{"formula": "francium indium bromide Fr₂InBr₅", "sg": "I4mm", "xc": "r²SCAN+rVV10", "mean net atomic charge of Fr from Bader analysis [e]": 0.87, "mean net atomic charge of In from Bader analysis [e]": 1.47, "mean net atomic charge of Br from Bader analysis [e]": -0.64}
{"formula": "Y₃AgIn₂ intermetallic", "sg": "P3̄m1", "xc": "DFT (r2SCAN)", "mean net atomic charge of Y from Bader analysis [e]": 1.51, "mean net atomic charge of Ag from Bader analysis [e]": -1.36, "mean net atomic charge of In from Bader analysis [e]": -1.58}
{"formula": "Hf₂Sn intermetallic", "sg": "Pnma", "xc": "DFT (r2SCAN)", "mean net atomic charge of Hf from Bader analysis [e]": 0.70, "mean net atomic charge of Sn from Bader analysis [e]": -1.40}
{"formula": "C6H2N10O10", "sg": "P21/c", "xc": "r²SCAN+rVV10", "mean net atomic charge of C from Bader analysis [e]": 0.74, "mean net atomic charge of H from Bader analysis [e]": 0.21, "mean net atomic charge of O from Bader analysis [e]": -0.41, "mean net atomic charge of N from Bader analysis [e]": -0.08}
{"formula": "Pd5CuAu6", "sg": "Cmmm", "xc": "DFT (r2SCAN)", "mean net atomic charge of Pd from Bader analysis [e]": 0.09, "mean net atomic charge of Cu from Bader analysis [e]": 0.45, "mean net atomic charge of Au from Bader analysis [e]": -0.15}
{"formula": "Rb2Na4Be2O5", "sg": "P42/mnm", "xc": "DFT (r2SCAN)", "mean net atomic charge of Rb from Bader analysis [e]": 0.77, "mean net atomic charge of Na from Bader analysis [e]": 0.85, "mean net atomic charge of Be from Bader analysis [e]": 1.73, "mean net atomic charge of O from Bader analysis [e]": -1.68}
{"formula": "As4 Ca3 Cu3 O16", "sg": "C2", "xc": "r²SCAN+U", "mean net atomic charge of Ca from Bader analysis [e]": 1.67, "mean net atomic charge of Cu from Bader analysis [e]": 1.28, "mean net atomic charge of As from Bader analysis [e]": 2.82, "mean net atomic charge of O from Bader analysis [e]": -1.26}
{"formula": "C12H24INaO6", "sg": "R-3", "xc": "r²SCAN+rVV10", "mean net atomic charge of Na from Bader analysis [e]": 0.90, "mean net atomic charge of H from Bader analysis [e]": 0.04, "mean net atomic charge of C from Bader analysis [e]": 0.47, "mean net atomic charge of O from Bader analysis [e]": -1.13, "mean net atomic charge of I from Bader analysis [e]": -0.78}